Simulation summary

At the DFT (PBEsol) level, the (11-20) surface of In4P3Sb in R3m (4.3 Å film) shows a valence band maximum below the vacuum level of 5.24 eV.
According to TM, SnHgNa₂Se₄(100) in I-4 (13.5 Å slab) has a valence band maximum below the vacuum level of 5.60 eV.
At the hybrid DFT (HSE06) level, Zn₃S₂Se(10-10) in P31m (17.3 Å slab) shows a valence band maximum below the vacuum level of 6.56 eV.
At the DFT (r2SCAN) level, La₄N₂SSe₂(010) in C2/m (6.0 Å slab) shows a valence band maximum below the vacuum level of 3.27 eV.
At the r2SCAN+rVV10 level, a sheet of W2SeTe3 in P2/m (4 layers) shows a valence band maximum below the vacuum level of 4.64 eV.
According to DFT-LDA, a slab cut parallel to the (010) plane of MgTe (about 14 Å thick, with sulfur in place of the outermost tellurium) has a valence band maximum below the vacuum level of 5.58 eV.
At the HSE06+D3(BJ) level, a two-dimensional (2D) nanosheet of Pt₂SSe₃ in P2₁/m (thickness 1 layer) (remark: doubtful: this k-mesh is coarse for a metal) shows a valence band maximum below the vacuum level of 6.25 eV.
According to HSEsol, a two-dimensional (2D) nanosheet of MoSeTe in Pnnm (3 layers thick) has a valence band maximum below the vacuum level of 5.32 eV.
According to DFT-LDA, the (010) surface of Cd2HgTe3 in Imm2 (13.8 Å film) has a valence band maximum below the vacuum level of 5.19 eV.
At the optB86b-vdW level, a sheet of RhPCl2 in P3m1 (1 layer) (remark: doubtful) shows a valence band maximum below the vacuum level of 7.07 eV.
At the DFT (r2SCAN) level, CdCrO₆I(11-20) in P312 (5.1 Å slab) (remark: not the ground state) shows a valence band maximum below the vacuum level of 6.16 eV.
According to hybrid DFT (HSE06), TaTlRa₂O₆(110) in Fm-3m (6.0 Å slab) has a valence band maximum below the vacuum level of 6.25 eV.